crystal & symmetry & system & functional & surface energy [J/m²] \\
\hline
ScGaAl2N4 & P4mm & (110)-oriented surface, 10.7 Å thick & PET-OMAD-S (machine-learned potential) & 1.05 \\